First-principles data

hydroxylated m-ZrO2(-111) slab carrying 4.5 bridging OH groups per square nanometre, reaction O-AlMe(OiPr)* + H2O → O-Al(OH)(OiPr)* + CH4 (co-reactant's ligand exchange; following O-H* + AlMe2(OiPr) → O-AlMe(OiPr)* + CH4; the grafted Al is bonded to two O of the surface), periodic cell with a 1.33 nm² cross section / r2SCAN+rVV10 / length of the new Al-O bond in the product: 1.75 Å